We ran r2SCAN+rVV10 on adsorbed NH3 on bare Re(0001) (adsorbed as the whole molecule, 0.95 per square nanometre) and found that its minimum N-Re distance between adsorbate N and surface Re is 2.27 Å and its largest-magnitude change in N-H bond length on adsorption (signed) is 0.003 Å.